Q: What does r2SCAN+rVV10//rev-vdW-DF2 give for the reaction iPr-amd* → CH3CH(CH3)NC(CH2)NCH(CH3)CH3* + H* on Al/Cu-terminated η2-CuAl(001) (axes b < c < a) (iPr-amd: N,N'-diisopropylacetamidinate) (remark: the same calculation in rev-vdW-DF2 missed its lab check)?
A: The Ea from the adsorbed reactant is 1.56 eV.

Task: estimate the ωB97M-V//ωB97X-D3(BJ) result for the gas-phase ion-pair formation e⁻ + Hf(iPr)(NMe2)3 → Hf(NMe2)3⁺ + iPr⁻ + e⁻ (remark: not checked against measurements).
Answer: thermochemical threshold at 0 K 8.64 eV